MACE-MPA-0 (machine-learned potential) gives a (100)-oriented surface of tetragonal AgIn₂PSe₂ [I-4m2, No. 119] (8.4 Å film) a surface formation energy of 0.36 J m⁻².
HSEsol gives a sheet of Na2ZrCl6 [R-3] (1 layer) an ionization energy of 9.16 eV.
DFT-HSE06 gives tetragonal ScTiAg₄ [P4/mmm, No. 123] a magnetic moment per atom of 0.16 μB per atom.
AM05 gives the (110) surface of VCu2 [I4/mmm] (8.8 Å film) a vacuum work function of 3.95 eV.
r²SCAN+D3(BJ)-ATM predicts that a neutral H vacancy defect (2-fold site) in monoclinic KH₃Cu₂P₂O₈F₂ [C2/m, No. 12] (36-atom cell, from the pure elements) has a formation energy of 2.41 eV.
DFT-HSE06 predicts that a substitutional Ta impurity at the Ti site in cubic Ti₄Ir₇Si₆ [Im-3m, No. 229] (1 in 8) has a DOS within ~0.4 eV of EF of 0.544 states/eV per atom.
DFT (LDA) predicts that a (001)-oriented surface of tetragonal YNbO₄ [I4₁/a, No. 88] (5.4 Å film) (remark: doubtful: it includes the strain energy of another functional's geometry) has a surface formation energy of 1.11 J m⁻².
PBEsol+SOC gives Ti2V3Mo2 [C2/m] a DOS within ~0.4 eV of EF of 1.398 states/eV per atom.